Compound & Space group & System & Method & Remark & Result & measured \\
\hline
MoPtS4 & - & sheet & revPBE & - & work function 5.1 eV & - \\
PbHgZnS3 & P3m1 & - & WC & - & calculated smallest direct gap 0.679 eV & - \\
VRuO4 & Cmmm, No. 65 & - & CHGNet 0.3.0 (machine-learned potential) & doubtful: it relaxed to a cell whose proportions differ from the given one's by over 8% & shear modulus (Hill average) 47.10 GPa; Young's modulus (Hill average) 130.0 GPa; Poisson's ratio (Hill average) 0.380; longitudinal speed of sound in a polycrystal 6.577 km/s; transverse speed of sound in a polycrystal 2.898 km/s; elastic Debye temperature 442.5 K & - \\
alpha-SnO & P4/nmm, No. 129 & - & MACE-MPA-0 (machine-learned potential) & doubtful: it includes the strain energy of another functional's geometry & formation energy -1.4 eV per atom & formation enthalpy = -1.46 eV/atom (298 K) \\